r2SCAN with spin–orbit coupling + Boltzmann transport with a constant mean free path run on tetragonal In₈RhLa₂ in No. 123, r²SCAN geometry (remark: the same calculation in r2SCAN missed its lab check; so anisotropic that a polycrystal's value can lie far from the mean) finished: weak-field ordinary Hall coefficient at 295 K with the magnetic field along the a axis = -3.35 ×10⁻¹⁰ m³/C, weak-field ordinary Hall constant at 295 K for a c-axis field (positive if hole-like) = -5.33 ×10⁻¹⁰ m³/C, direction-averaged ordinary low-field Hall coefficient R_H at 295 K (negative for electrons) = -4.01 ×10⁻¹⁰ m³/C
PBEsol + non-self-consistent spin-orbit coupling on rescaled r2SCAN geometries run on tetragonal Mo₂N in No. 141, freestanding (001) thin film (t = 0.79 nm), thickness of 12 atomic planes finished: N(E_F) = 0.451 states/(eV atom)
optB88-vdW//rev-vdW-DF2 run on CHCHCHCHCH adsorbed on W(110) (remark: the same calculation in rev-vdW-DF2 missed its lab check) finished: ΔE_form (ref. CH₄(g) and H₂(g)) = 3.04 eV
B2GP-PLYP-D3(BJ)//ωB97X-D3(BJ) run on splitting of a free TaHF₂ molecule into neutral TaF₂ and H fragments (remark: not checked against measurements; a ground state's spin is unsure) finished: bond dissociation energy (BDE) at 0 K = 3.10 eV